Within HSEsol, a (010) surface slab of BeZnS2 (approximately 12 Å in thickness, {10-10}-oriented in the parent hexagonal frame, tellurium in place of the outermost sulfur) is found to have an E_vac − E_VBM of 4.81 eV. The (10-11) surface of MgHfO3 (magnesium hafnate) in No. 148 (8.7 Å thick) was studied in LDA, where its E_vac − E_VBM equals 6.67 eV. Within PBEsol, the Sc2Ga3AlN6(100) surface in No. 12 (9.1 Å thick) is found to have an E_vac − E_VBM of 4.30 eV. The (101) surface of ZnAl2Se4 in I-42m (9.7 Å film) was studied in BLYP, where its E_vac − E_VBM equals 5.66 eV. The (001) surface of Sr2NF (strontium nitride fluoride) in No. 227 (10.6 Å thick) was studied in PBEsol, where its E_vac − E_VBM equals 2.53 eV. Within LDA, the (11-20) surface of Ca2Zn2SiGe in P-6m2 (8.4 Å film) is found to have an E_vac − E_VBM of 3.83 eV. the Pb3Sn2SeTe4(001) surface in No. 139 (15.8 Å thick) was studied in r²SCAN, where its E_vac − E_VBM equals 4.03 eV. Within optB86b-vdW, the SiGe2N4(010) surface in No. 11 (7.6 Å thick) is found to have an E_vac − E_VBM of 6.02 eV. the YSeO3F(001) surface in No. 14 (10.6 Å thick) was studied in LDA, where its E_vac − E_VBM equals 7.59 eV. The (001) surface of NaMoF6 in Fm-3m (4.2 Å film) was studied in r2SCAN+rVV10, where its E_vac − E_VBM equals 5.91 eV. Within LDA, the CdHgZnSe3(010) surface in No. 8 (4.2 Å thick) is found to have an E_vac − E_VBM of 5.76 eV. Within r2SCAN+D3(BJ)-ATM, a neutral vacant Zn site in a sheet of ZnBr2 (zinc(II) bromide) (36-atom supercell) is found to have an E_vac − E_VBM of 6.74 eV. the Ca4PBr5(010) surface in No. 12 (8.3 Å thick) was studied in HSE06, where its E_vac − E_VBM equals 4.73 eV. the Rb2NiCl5(100) surface in No. 107 (7.0 Å thick) was studied in r2SCAN+rVV10, where its E_vac − E_VBM equals 6.81 eV. The (100) surface of Cd4MnS4Se in I-4 (13.8 Å film) was studied in HSE06, where its E_vac − E_VBM equals 6.14 eV. the Pb3Sn2S4Se(100) surface in No. 107 (8.3 Å thick) was studied in r²SCAN (remark: doubtful: the cells may differ in a second way, such as a distortion that only some of them made, so their differences needn't come from the stated change), where its E_vac − E_VBM equals 4.51 eV.